DFT results

RPBE ΔSCF on r²SCAN+rVV10 geometries gives a surface Cu atom (bonded to H and 8 Cu, and to Si of the adsorbate; 0.1 Å above the adsorbate-free surface's top heavy atom; one of 3 alike) beside reacted SiH3(NiPr2) (split into C6H16NSi (on Cu) and H (on Cu)) on adsorbate-free Cu(100) (adsorbed at a surface density of 0.99 × 10¹⁴ per cm²) (remark: its lab check passed, but had no case like this; other products may be lower) a Cu 2p3/2 core-level binding energy relative to E_F (calibrated against one experimental peak) of 933.02 eV and a Cu 2p3/2 chemical shift referenced to the substrate's own Cu 2p3/2 line of 0.21 eV.
r²SCAN ΔSCF on r²SCAN+rVV10 geometries gives a Cu atom (in C5HCuF6O2; bonded to 2 O, and to 3 Si of the surface) of the adsorbed product of the step Si-H* + Cu(hfac)2 → Si-Cu(hfac)* + Hhfac on H/Si(100)-(2×1) (1 ML, one H per dimer atom) (adsorbed at a surface density of 0.85 × 10¹⁴ per cm²) (remark: its lab check passed, but had no case like this; its calibration, in a metal, may not carry over; the product may have lower forms; less sure for a transition metal in a compound) a Cu 2p3/2 core-level binding energy (CLBE, from the surface's pre-adsorption vacuum level, aligned to one measured peak) of 937.58 eV.
r²SCAN ΔSCF on r²SCAN+rVV10 geometries gives a surface Cu atom (bonded to O, and to F of the adsorbate; 1.1 Å below the adsorbate-free surface's top heavy atom; one of 4 alike) beside reacted NF3 (split into NO (with O from the slab, with no bond to the surface) and 3 × F (on Cu)) on bare (111) face of Cu2O (adsorbed at a surface density of 0.81 × 10¹⁴ per cm²) (remark: its lab check passed, but had no case like this; another termination may be more stable; the surface is metastable, as it has a lower form; includes a rearrangement of the slab; its calibration, in a metal, may not carry over; other products may be lower; less sure, as electrons probably drifted into a level that the hole pulls down; less sure for a transition metal in a compound) a Cu 2p3/2 core-level binding energy (CLBE, from the surface's pre-adsorption vacuum level, aligned to one measured peak) of 936.73 eV.